Q: What does ωB97X-D3(BJ) give for gaseous BMe3(NCMe)⁺ (doublet, cation of: (acetonitrile)trimethylboron)?
A: The largest C–B–N bond angle is 112 deg.